Simulation summary

crystal; space group; case; theory; remark; result
bilayer ZrTiTe4; -; -; r2SCAN+rVV10; this method failed a lab check: work of separation; reversible work of separation per unit interface area 0.341 J m-2
ReTi on amorphous Al2O3; -; -; r2SCAN; "a learned potential made the glass; this method failed a lab check: effective work function on HfO₂"; EWF 3.90 eV
bcc Na(110)/cubic CdSe(110) interface; -; -; r2SCAN+rVV10 with HSE06 band edges; this method failed a lab check: a barrier's change between two metals on one substrate; "Schottky barrier to the conduction band 0.0146 eV; Schottky barrier to the valence band 1.38 eV"
LaTiGe3; P63/mmc; (0001) surface; r2SCAN; -; E_surf 1.30 J m-2
rock-salt KI(100) grown on tetragonal CuAlS2(103); -; -; r2SCAN+rVV10; -; "work of separation (WoS) 0.430 J m-2; shortest film–substrate distance 2.64 angstrom; potential step due to the interface dipole -2.21 eV"
perovskite Ti3AlC(100) grown on hexagonal CaAgAs(10-10); -; -; r2SCAN+rVV10; -; "shortest film–substrate distance 2.52 angstrom; potential step due to the interface dipole 0.648 eV"
fcc Au(100)/orthorhombic TaVO5(100) interface; -; -; r2SCAN+rVV10 with HSE06 band edges; this method failed a lab check: a barrier's change between two metals on one substrate; "Schottky barrier to the conduction band 0.0217 eV; Schottky barrier to the valence band 3.48 eV"
I-42m Cu2CdSnTe4(001) on Pm-3m BaSnO3(100); -; -; r2SCAN+rVV10 with HSE06 band edges; -; "barrier height for holes going from Cu2CdSnTe4 to BaSnO3 2.48 eV; barrier height for electrons going from BaSnO3 to Cu2CdSnTe4 0.405 eV"